Simulation summary

DD-RSH-CAM with spin-orbit coupling gives rhombohedral perovskite potassium niobium oxide a computed band gap of 4.62 eV.

DFT (r2SCAN) gives ScHfTiN3 [Imm2] a computed band gap of 0.00 eV.

hybrid DFT (HSE06) predicts that KBaTiNbO₆ [Pm] has a computed band gap of 3.53 eV.

hybrid DFT (HSE06) predicts that Ru2TiGe [Fm-3m] has a computed band gap of 0.69 eV.

r2SCAN+rVV10 predicts that MnGa₂GeN₄ [I-42m] has a computed band gap of 1.17 eV.

hybrid DFT (HSE06) predicts that CaTe₂ [Pa-3] has a computed band gap of 2.60 eV.

QSGW predicts that Be₂VN₃ [Cc] has a computed band gap of 3.06 eV.

HSE06+D3 gives AlSeBr [R3m] a computed band gap of 3.84 eV.